First-principles data

* wurtzite GaN (P63mc), Ge on N's site, charge +1, spin 1, about C3v symmetry, nucleus: Ga with 4 N at 1.92 to 1.96 Å, 4.98 Å from the atom with the most spin, mean of 6 alike: r2SCAN on HSE06 geometries CQ(⁶⁹Ga) -8.66 MHz, ∫(ρ↑ − ρ↓) dV over the atom's Voronoi cell 0.008 electrons
* beta-Ga2O3 (C2/m), Mn on Ga's site, charge 0, spin 2, on the Ga site with 6 O at a mean 2.00 Å, about C1 symmetry, nucleus: Ga with 6 O at 1.94 to 2.07 Å, 3.06 Å from the atom with the most spin, mean of 2 alike: HSE06 CQ(⁶⁹Ga) 10.8 MHz, EFG asymmetry parameter η 0.14, ∫(ρ↑ − ρ↓) dV over the atom's Voronoi cell 0.003 electrons, integrated s spin density inside the atomic PAW sphere 0.002 electrons, Np↑ − Np↓ in the atom's PAW sphere 0.002 electrons